Compound	Symmetry	Case	Method	Remark	Result
Ru3Ir4Co	Amm2	-1.5% uniaxial strain along [100]	DFT-r2SCAN	-	lattice parameter a 3.727 angstrom; unit-cell parameter b 7.613 angstrom; unit-cell edge length c 7.593 angstrom; crystal density 17.43 g/cm³; mean nearest-neighbor separation 2.633 angstrom; shortest Co–neighbor distance in the first coordination shell 2.619 angstrom
V2MnSn5Si	C2	+2.4% biaxial strain in the (001) plane	DFT-PBEsol	doubtful	cell volume per atom 18.7 Å^3/atom
Na2AlNiO4	P2/m	at 4 GPa	DFT-PBEsol	not the ground state	largest atomic spin magnetic moment 0.758 μ_B
monteponite (CdO)	-	+1.5% uniaxial strain along [001]	DFT (LDA)	-	minimum optical phonon frequency ω_min at the Γ point (imaginary modes negative) 224.1 cm⁻¹
In5N2Sb3	Imm2	+1.6% uniaxial strain along [010]	PET-OMAD-S (machine-learned potential)	-	strain energy per atom 1.324 meV per atom; uniaxial stress (+ tensile, − compressive) 1.160 GPa
TaMoS2Se2	-	sheet	r2SCAN+rVV10	doubtful	work function Φ 6.00 eV
CaGa4O7	C2/c	+1.5% uniaxial strain along [010]	GFN1-xTB (tight binding)	-	strain energy per atom 1.016 meV per atom; uniaxial stress (+ tensile, − compressive) 1.645 GPa
W2FeB2	P4/mbm	-	MS-B86bl	-	density of states N(E) averaged over approximately E_F ± 0.2 eV 0.404 states/eV per atom; spin polarization near E_F -26.82 %; largest atomic spin magnetic moment 1.692 μ_B
MoCo3Si5	P3m1	-	DFT-PBEsol	-	cell volume per atom 13.0 Å^3/atom
Gd2WO6	I-42m	-	DFT-r2SCAN	-	cell volume per atom 14.9 Å^3/atom
C14H12N2Se4	P-1	-	r2SCAN+D3(BJ)	-	crystal density 2.502 g/cm³; mean nearest-neighbor separation 1.214 angstrom; lattice parameter a 3.148 angstrom; unit-cell parameter b 9.327 angstrom; unit-cell edge length c 12.67 angstrom; average distance from the Se site to the atoms in its nearest-neighbour shell 1.875 angstrom
Li2MnGeSe4	I-42m	spins parallel	DFT-HSE06	-	largest atomic spin magnetic moment 4.412 μ_B
Ca2Hf2Ni11Pd	I4/mmm	-	SevenNet-0 (machine-learned potential)	-	cell volume per atom 13.8 Å^3/atom
ScTa3	Fm-3m	-	SevenNet-l3i5 (machine-learned potential)	-	longitudinal sound velocity v_l (polycrystalline) 3.496 km/s; polycrystalline shear wave velocity 0.960 km/s; Debye temperature Θ_D from the average sound velocity 122.1 K
Bi2S2Te	R3m	-	r2SCAN+D3(BJ)	-	formation energy per atom -0.41 eV/atom
HfMnCoSn	F-43m	on the lattice of TiMnCoSn	DFT-r2SCAN	doubtful: the run may have ended in a false, metastable or unconverged electronic or spin state	largest atomic spin magnetic moment 2.801 μ_B